Crystal & Case & Theory & Remark & Result \\
\hline
Ru(0001)-(2×2) with 0.25 ML of O in hcp sites & surface Ru atom (bonded to H and 9 Ru, and to Si of the adsorbate; 1.2 Å below the adsorbate-free surface's top heavy atom) beside intact adsorbed SiH3(NEt2), 0.99 nm⁻² coverage & RPBE ΔSCF on r²SCAN+rVV10 geometries & its lab check passed, but had no case like this; at best metastable, as a reacted form is lower & E_B(Ru 3d5/2) (E_F = 0, calibrated to one experimental line) 279.63 eV; E_B(Ru 3d5/2) − E_B(substrate Ru 3d5/2) -0.37 eV \\
silanol-terminated SiO2 (α-cristobalite, (101) face) with 4.9 single ≡Si–OH sites per nm² & Ru atom (in a molecule with no bond to the surface; bonded to 8 C) of intact adsorbed RuCpEt(CO)2, 0.61 nm⁻² coverage & PBEsol ΔSCF on r²SCAN+rVV10 geometries & its lab check passed, but had no case like this; its calibration, in a metal, may not carry over; less sure for a transition metal in a compound & Ru 3d5/2 core-level binding energy (CLBE, from the surface's pre-adsorption vacuum level, aligned to one measured peak) 287.34 eV \\
hydroxylated monoclinic ZrO2(-111) surface (4.5 bridging OH/nm²) & Ru atom (bonded to 10 C) of intact adsorbed Ru(EtCp)2, 0.75 nm⁻² coverage & HSE06 ΔSCF on r²SCAN+rVV10 geometries & its lab check passed, but had no case like this; its calibration, in a metal, may not carry over; less sure for a transition metal in a compound & Ru 3d5/2 core-level binding energy (CLBE, from the surface's pre-adsorption vacuum level, aligned to one measured peak) 285.05 eV \\
clean GaN(10-10) & Ru atom (bonded to 9 C, and to Ga of the surface) of intact adsorbed RuCp2, 1.01 nm⁻² coverage & HSE06 ΔSCF on r²SCAN+rVV10 geometries & its lab check passed, but had no case like this; partly dissociated, with a bond stretched by over 18%; its calibration, in a metal, may not carry over; less sure for a transition metal in a compound & Ru 3d5/2 core-level binding energy (CLBE, from the surface's pre-adsorption vacuum level, aligned to one measured peak) 285.32 eV \\